Simulation summary

Compound & Case & Theory & Remark & log10 of the site-normalised net rate (s⁻¹) at 150 °C, parallel reactions not considered & log10 of the site-normalised net rate (s⁻¹) at 250 °C, parallel reactions not considered & log10 of the site-normalised net rate (s⁻¹) at 350 °C, parallel reactions not considered & log10 of the site-normalised net rate (s⁻¹) at 450 °C, parallel reactions not considered \\
\hline
methylated a-SiO$_{2}$ (SiOCH model) with 2.8 Si-CH$_{3}$ and 1.4 OH per nm² & reaction O-H* + Hf(NMe2)4 → O-Hf(NMe2)3* + HNMe2 (Hf(NMe2)4 = tetrakis(dimethylamido)hafnium), 1.45 nm² cell, gas at 10 Pa & transition-state theory on optB88-vdW//r²SCAN+rVV10 & r2SCAN+rVV10 missed its lab check on sticking probabilities; an upper limit; no saddle was found; one patch of a glass that a learned potential made; the slab may have a lower form & 4.1 & 4.1 & 4.0 & 4.0 \\